Simulation summary

compound	space group	theory	elastic-constant Debye temperature T$_D$ [K]
Ba2CaSe3	P-3m1	N12	231.9
In4PSb3	Amm2	PET-OMAD-S (machine-learned potential)	201.9
arsenopyrite (iron arsenic sulfide)	-	r2SCAN meta-GGA	612.3
CaPtWO$_6$	P312	DFT (PBEsol)	344.8
ScIn$_2$AlN$_4$	Cmmm	DFT (PBEsol)	621.9
WRuAl$_2$	I4/mmm	DFT (PBEsol)	347.0
SnSi$_4$C$_3$Ge$_2$	Cm	PET-OMAD-S (machine-learned potential)	553.7
Hg$_3$GeO$_4$	P1	rVV10	164.6
InGa$_3$Ge$_4$O$_{14}$	R$\bar{3}$m	DFT (PBEsol)	511.0
Nb6C3N2	C2/m	DFT (PBEsol)	648.1
Cd$_2$HgS$_2$Se	Imm2	DFT (PBEsol)	186.0
Al$_5$NP$_4$	Imm2	GFN1-xTB (tight binding)	495.6
VWP2	P-3m1	DFT (PBEsol)	575.9
SrCu2	P6/mmm	DFT-LDA	269.7
Nb$_2$Pb	I4/mmm	HSE06 hybrid DFT	335.2
Ti$_2$PdB$_2$	Cmmm	DFT (PBEsol)	678.5
LiCu2Rh3S6	R-3	DFT (PBEsol)	232.9
Sn$_2$GeSi	Pmm2	PET-OMat-S (machine-learned potential)	260.5
In2GaSb3	Imm2	PET-OMAD-S (machine-learned potential)	205.5
Au2InAlS2Se2	P1	HISS	174.5
Ra$_2$LaPO$_6$	Fm$\bar{3}$m	DFT (PBEsol)	403.6
RhGaS	Pmn2$_1$	DFT (PBEsol)	415.7
CoNi2IrAl4	Pmmm	DFT (PBEsol)	477.3
MgZnY$_4$Sc$_2$N$_2$	I4/mmm	SevenNet-l3i5 (machine-learned potential)	359.5